First-principles data

r2SCAN+rVV10 predicts that a loss peak (mostly the O-H stretch of hydrogen-bonded OH bonded to Si) in the infrared difference spectrum (after less before, reacting groups only, field normal to the surface, 20 cm-1 line width) of the step O-HfCl3* + H2Se → O-HfCl2(SeH)* + HCl (earlier: HfCl4 binds at O-H and loses Cl as HCl) on SiO₂(101) (α-cristobalite, 4.9 single silanols/nm²) (supercell cross-section 1.6 nm²) (remark: not checked against measurements; the product may have lower forms) has a per-cell reduction in infrared intensity IIR, from peak height as a single-line equivalent of 110 km/mol.
HSE06 on r2SCAN geometries predicts that an O atom (bonded to 2 In, 1 Ga and 1 Zn; 3.57 Å from the defect) at an O vacancy with one H 2.9 Å away (charge -1; as H on metal; the missing O was bonded to 3 In; the metals nearest to the vacant site are In at 1.9 Å, In at 1.9 Å, In at 2.0 Å, Zn at 2.9 Å and Ga at 3.5 Å) in amorphous InGaZnO4 (cooled at 3 K/ps) (remark: such values missed their lab check; a learned potential made the glass; metals trap two of the electrons, and in HSE06 such forms are almost never as stable as charge +1; includes a lasting rearrangement of the glass) has a C_Q (e²qQ/h) of ¹⁷O of -2.67 MHz.
r2SCAN with semicore states predicts that an O atom (bonded to 3 Ga at 1.86 to 1.90 Å) (the 2nd highest in coupling of 4 such) in a-Ga₂O₃ (defect-free, melt-quenched sample 7) (remark: such values missed their lab check; a learned potential made the glass) has a C_Q (e²qQ/h) of ¹⁷O of 6.04 MHz.
PBEsol on rescaled r2SCAN geometries predicts that (0001) cleavage through a layer of substitutional Co on Ru sites in hexagonal Ru [P6₃/mmc, hexagonal] (5.26 Co atoms/nm² (1 per 3 primitive surface cells), charge-neutral supercell, cleaved between atomic layers 2.13 Å apart) (remark: not checked against measurements; may be of another magnetic state) has an ideal work of separation to form two relaxed surfaces of 5.93 J/m2.
RPBE//rev-vdW-DF2 predicts that the reaction HfHNF* → HfHF* + N* on Hf/N-terminated HfN(100) has an Ea from the adsorbed reactant of 3.16 eV.
HSE06 on r2SCAN geometries predicts that the metal with the most spin at an O vacancy holding one H (charge 0; with one electron trapped on metals) in a-InGaZnO (In:Ga:Zn = 3:2:1) (remark: not checked against measurements; a learned potential made the glass; this method's Ga and In couplings were 30 to 70% too small in two measured radicals; the isotropic part lacks core polarization; such forms are almost never the stable ones; some sites may ionize in a larger cell; some sites have a separate and much higher structure than the next lower charge's) has an average isotropic hyperfine coupling of gallium-69 over 6 sites where that is Ga of 2009 MHz, a lowest isotropic ⁶⁹Ga hyperfine coupling constant among 6 sites where that is Ga of 1209 MHz, a maximum isotropic ⁶⁹Ga HFC over 6 sites where that is Ga of 3152 MHz and an A_iso of ⁶⁹Ga, 1σ scatter over 6 sites where that is Ga of 754 MHz.
LAK on r2SCAN geometries predicts that a Zn atom (bonded to 4 O at 1.95 to 2.07 Å) (the lower in coupling of 2 such) in amorphous indium-zinc oxide (1:1 In:Zn) (defect-free, melt-quenched sample 5) (remark: such values missed their lab check; a learned potential made the glass) has a C_Q (e²qQ/h) of ⁶⁷Zn of -23.2 MHz.
ωB97M-V/SMD//B3LYP-D4 with no outer waters predicts that [Pt(C₂H₈N₂)(OH)₄] (solvent: water) (octahedral, singlet, ligand bound by 2 amine N; ligand, in any protonation state: ethylenediamine) has a highest occupied MO energy of -9.491 eV, a LUMO level (possibly a diffuse orbital) of 0.755 eV, a continuum solvation energy of -166.6 kJ mol⁻¹ and a dipole magnitude of 11.96 D.
ωB97M-V//ωB97X-D3(BJ) gives the polar dissociation of gaseous BCl₂(NiPr₂) under electron impact (negative ion: BCl₂⁻, positive ion: rearranged NiPr₂⁺) (remark: not checked against measurements) a reaction threshold energy from thermochemistry at 0 K of 8.46 eV.
PBEsol ΔSCF on r2SCAN geometries gives a Cl-for-O substitution neighboring a La-for-Zr substitution in monoclinic ZrO₂ [P2₁/c, monoclinic] (charge +2, on the O site with 3 Zr at 2.05 to 2.16 Å, atom: Cl with 2 O at 1.81 to 2.05 Å, 3 Zr at 2.51 to 3.23 Å and 1 La at 2.85 Å, part of the defect) (remark: such values missed their lab check, which had only other elements) a Cl 2p core-level shift with respect to Cl_O in the +1 charge state of 1.92 eV.
HSE06 ΔSCF predicts that an O atom (bonded to 1 Si at 1.69 Å and 2 Hf at 2.14 to 2.19 Å; 2.7 Å from the defect's centre; 0.1 Å into the monoclinic HfO2 from the interface) at an O vacancy with added N (charge -1; 0.3 Å into the monoclinic HfO2 from the interface) in a stack of interface model of monoclinic HfO₂(001) on a-SiO₂ (remark: atoms' shifts narrowly missed their lab check; one small model of the interface) has a ΔBE (O 1s, same atom, with defect minus without) of -0.67 eV.
LAK on r2SCAN geometries predicts that a Ga atom (bonded to 5 O; 2.75 Å from the defect) at an O vacancy with one H 3.2 Å away (charge -1; as H on metal; the missing O was bonded to 1 In, 1 Ga and 2 Zn; the metals nearest to the vacant site are Ga at 1.5 Å, In at 1.9 Å, Zn at 2.2 Å, In at 3.0 Å and In at 3.6 Å) in a-InGaZnO (In:Ga:Zn = 2:1:2) (remark: such values missed their lab check; a learned potential made the glass; metals trap two of the electrons, and in HSE06 such forms are almost never as stable as charge +1) has a ⁷¹Ga C_Q of 23.6 MHz.
harmonic transition-state theory on rev-vdW-DF2 gives Al–F bond cleavage in Al(CH₃CH(CH₂)CH₃)2F* to give Al(CH₃CH(CH₂)CH₃)2* and F* on the Al-terminated (100) surface of NiAl (remark: this method missed its lab check on barriers) a log10 of the forward rate coefficient in s⁻¹ at 200 °C of 7.7, a log10 of the forward rate coefficient in s⁻¹ at 300 °C of 8.6, a log10 of the forward rate coefficient in s⁻¹ at 400 °C of 9.2, a log10 of the reverse reaction rate per site in s⁻¹ at unit coverages and 300 °C of 8.6 and a log10 of the reaction probability per incident gas molecule at 300 °C of 0.0.
GGA-PBEsol gives a single Ru adatom on monolayer WS2 under 1.5% of biaxial tension (remark: the same calculation in r2SCAN+rVV10 missed its lab check on barriers) a surface migration energy by the hopping mechanism, easiest direction of 1.289 eV.
ωB97M-V/SMD//B3LYP-D4 gives Si–Br bond cleavage by F⁻ in Si(SiH₃)₃–Br (a cluster model of halogen-etched silicon) in aqueous solution (microsolvated by 6 extra waters, 1 mol/L etchant, associative route) (remark: this method missed its lab check; no saddle was found, so a constrained structure stands in for it) a Gibbs free energy of the first transition state (Si-F bond formation) relative to the separated reactants at 25 °C of 20.9 kJ mol⁻¹ and a ΔG of TS2 vs. separated reactants (Si–Br cleavage, 25 °C) of -37.0 kJ mol⁻¹.
PBEsol ΔSCF on r2SCAN+rVV10 geometries predicts that a Ni atom (bonded to 3 C, and to 4 Mo of the surface) of intact adsorbed NiCp2 on clean Mo(110) (areal coverage of 0.89 per square nanometer) (remark: its lab check passed, but had no case like this; partly dissociated, with a bond stretched by over 18%; its calibration, in a metal, may not carry over; at best metastable, as a reacted form is lower; less sure for a transition metal in a compound) has a Ni 2p3/2 BE (vs. EF, one-point calibration to experiment) of 852.76 eV.
r2SCAN+rVV10 gives a wurtzite Zn₀.₆₇Mg₀.₃₃O(0001) thin-film capacitor with its top and bottom W(110) electrodes shorted together (8-cation-plane film, ordering with zigzag chains of the rarer cation, bcc W electrodes strained to the film lattice, single-domain polarization) (remark: not checked against measurements) an average out-of-plane polar cation–anion displacement in the bulk of 0.61 angstrom.
r2SCAN ΔSCF on r2SCAN+rVV10 geometries predicts that an N atom (bonded to N and O) of intact adsorbed N2O on fluorinated monoclinic HfO2(001), with 7.6 bridging F per nm² (coverage 0.95 per nm²) (remark: not checked against measurements; one of several forms of this termination; the surface is metastable, as it has a lower form; less sure, as electrons probably drifted into a level that the hole pulls down) has a core-level N 1s binding-energy shift (relative to N bonded to N and O in gaseous N2O) of -0.87 eV and a final-state (screening) part of the N 1s shift (relative to N bonded to N and O in gaseous N2O) of -1.96 eV.
r²SCAN gives an Ru atom occupying an Hf site in amorphous Hf₄₁Si₁₁N₄₈ (arithmetic mean over sites) (remark: not checked against measurements; a learned potential made the glass; some hops don't start from their lowest state; the electronic state varies in some hops; sites were chosen for an easy hop of the host's atom) an activation energy of the vacancy hop relative to that of Hf itself (difference in barriers minus vacancy binding) of -0.33 eV.
HSE gives a B-for-C substitution neighboring a Mg-for-Si substitution in 4H-SiC (4H polytype, charge -2, spin 1/2, on the quasi-cubic site of C and the quasi-cubic site of Si, about C3v symmetry, nucleus: C with 4 Si at 1.89 to 1.91 Å, 5.23 Å from the atom with the most spin) a smallest-magnitude principal value of the ¹³C hyperfine tensor of 7.54 MHz, a principal ¹³C hyperfine coupling constant of intermediate magnitude of 7.54 MHz, a ¹³C hyperfine tensor eigenvalue with the largest absolute value of 8.03 MHz and a core spin-polarisation contribution to the ¹³C Fermi contact term of 0.18 MHz.
B3LYP-D4/C-PCM gives Si-H oxidation in Si(SiH₃)F₂-H by H₂O₂ with HF in water (Si cluster model) (3 extra explicit H2O, preassociated etchant at 1 mol/L, multistep oxidation) (remark: this method missed its lab check) a G(top) − G(bottom) at 25 °C for the two points that set the ωB97M-V barrier of 75.2 kJ mol⁻¹.
r2SCAN+rVV10 predicts that a surface Zn atom (bonded to 3 O, and to C of the adsorbate; 0.2 Å above the adsorbate-free surface's top heavy atom) beside the adsorbed product of the step AlMe3 → AlMe2* + Me* on adsorbate-free wurtzite-type ZnO(101̄0) (areal coverage of 0.75 per square nanometer) (remark: the product may have lower forms) has a shortest Zn–O bond length of 2.01 angstrom, a largest bond length d(Zn–O) of 2.16 angstrom and a d(Zn–C_ads) of 1.97 angstrom.
rev-vdW-DF2 gives Br on Al₃Ti(110), Al-terminated and precovered with 8.6 Br adatoms/nm² (cell cross-section 1.4 nm^2) (remark: the surface itself rearranges; the layer rearranges into a lower form than its reference; an adsorbed state may be short-lived; the layer has a lower arrangement that the search missed; may include a further rebuilding of the surface) an adsorbate net charge from Bader charge analysis of -0.76 e, a work function change upon adsorption, ΔΦ of 0.26 eV and a largest harmonic frequency of the adsorbed species of 161 cm-1.
LAK ΔSCF on r2SCAN geometries gives a Ga atom (neighbours O at 1.84, 1.87 and 1.87 Å; H at 1.54 Å; nearest metal Ga at 3.13 Å; 1.54 Å from the defect) at an O vacancy holding two H (charge 0; as two H on metals; the missing O was bonded to 1 In and 2 Ga; nearest metals Ga at 2.0 Å, In at 2.0 Å, Ga at 2.4 Å, Ga at 3.0 Å and Ga at 3.2 Å) in amorphous indium-gallium oxide (1:5 In:Ga) (remark: not checked against measurements; a learned potential made the glass) a ΔBE(Ga 2p) relative to the Ga mean in the defect-free film of 0.10 eV.